First-principles data

Within PET-OMAD-S (machine-learned potential), wurtzite MgTe in P63mc is found to have a G_Hill of 11.44 GPa, a Hill-averaged Young's modulus of 31.06 GPa, a relative energy vs. the sphalerite-type polymorph of -1.44 meV per atom, a Poisson's ratio (Voigt–Reuss–Hill average) of 0.358, an aggregate compressional wave velocity V_P of 3.694 km s⁻¹ and a polycrystalline transverse sound velocity of 1.739 km s⁻¹.
Within PET-MAD-S 1.6 (machine-learned potential), HfIn2 in P4/mmm, no. 123 is found to have an atomic volume of 23.3 Å^3/atom.
Within PBEsol, SnGeO3 in R3m, no. 160 is found to have a DOS within ~0.4 eV of E_F of 0.186 states/eV per atom.
Within r2SCAN, AgAcPb2Se4 in I4/mmm, no. 139 is found to have a formation enthalpy of -1.06 eV/atom.
Within r2SCAN, Ti3GaC in Cmcm, no. 63 (-2.4% uniaxial strain along [001]) is found to have a calculated bandgap of 0.00 eV.
Na2HOCl in P4mm was studied in optB88-vdW, where its conduction-band effective mass equals 0.43 m₀.
Within PBEsol, LaSc2Zn in P4/mmm is found to have an incompressibility of 49 GPa.
Within HSE12s, Pt3Ag2Cu in P-3m1, no. 164 (-1% uniaxial strain along [11-20]) is found to have a DOS within ~0.2 eV of E_F of 0.305 states/eV per atom, a total energy per atom referenced to zero strain of 1.195 meV per atom and a σ (uniaxial, tension positive) of -2.566 GPa.
Ba4MgTe5 in I4/mmm, no. 139 was studied in HSE06, where its atomic volume equals 40.8 Å^3/atom.
Mn3Al in Fm-3m, no. 225 was studied in PBEsol (remark: not the ground state), where its lowest zone-center optical phonon frequency (negative if imaginary) equals 190.0 cm^-1.
Within DD-r2SCANH, BaSrAuAs in F-43m, no. 216 (on the lattice of BaSrAuSb) is found to have a calculated bandgap of 1.01 eV.
Within r2SCAN+SOC, Al3BP4 in Pmm2, no. 25 is found to have a calculated direct band gap of 1.283 eV.
Within PET-OMat-S+D3(BJ) (machine-learned potential), Hg3SSe2 in Cmc21 (remark: without LO-TO splitting) is found to have a top zone-centre optical mode of 255 cm^-1.
Within r2SCAN, rocksalt SrO (+3.6% shear strain between [001] and [110]) is found to have a lowest zone-center optical phonon frequency (negative if imaginary) of 214.6 cm^-1.
Within r2SCAN, Li2MgSnSe4 in I-4, no. 82 is found to have a static k value of 7.3.
NaRhS2 in P-3m1 was studied in PBEsol, where its elastic stiffness coefficient c13 equals 41.78 GPa, its elastic stiffness coefficient c33 equals 96.79 GPa, its elastic stiffness coefficient c44 equals 28.61 GPa, its Poisson's ratio (Voigt–Reuss–Hill average) equals 0.283, its aggregate compressional wave velocity V_P equals 5.244 km s⁻¹ and its polycrystalline transverse sound velocity equals 2.883 km s⁻¹.